| compound | space group | case | method | remark | result |
|---|---|---|---|---|---|
| β-silicon nitride | - | oxygen interstitial defect (O_i), in its lowest form at each charge | HSE06 | not checked against measurements | lowest eigenvalue of the elastic dipole tensor in charge state 0 (positive for lattice expansion) -1.3 eV; intermediate eigenvalue of the elastic dipole tensor in charge state 0 (positive for lattice expansion) 5.9 eV; largest principal value of the elastic dipole tensor in charge state 0 (positive for lattice expansion) 8.0 eV |
| o-hafnium oxide | #29 | gold interstitial defect (Au_i), in the lowest form on its migration path | HSE06 | a rival form or path lies close; not checked against measurements | lowest principal value of the force dipole tensor at defect charge q = +3, Fermi level at the top of the valence band (positive when it dilates the crystal) 24.6 eV; intermediate principal value of the elastic dipole tensor (positive = expansive) for charge state +3, Fermi level at the VBM 26.9 eV; largest principal value of the elastic dipole tensor in charge state +3 with the Fermi level at the VBM (positive for lattice expansion) 49.9 eV |
| low quartz (silica) | - | helium interstitial defect (He_i), in the lowest form on its migration path | r²SCAN | not checked against measurements | lowest eigenvalue of the elastic dipole tensor in charge state 0 (positive for lattice expansion) 1.2 eV; intermediate eigenvalue of the elastic dipole tensor in charge state 0 (positive for lattice expansion) 2.3 eV; largest principal value of the elastic dipole tensor in charge state 0 (positive for lattice expansion) 3.5 eV |
| monoclinic zirconia | - | rhodium dopant on a zirconium site (Rh_Zr), in its lowest form at each charge | HSE06 | not checked against measurements | lowest principal value of the force dipole tensor at defect charge q = -1, Fermi level at the top of the valence band (positive when it dilates the crystal) -8.4 eV; intermediate principal value of the elastic dipole tensor (positive = expansive) for charge state -1, Fermi level at the VBM -2.5 eV; largest principal value of the elastic dipole tensor in charge state -1 with the Fermi level at the VBM (positive for lattice expansion) 4.1 eV |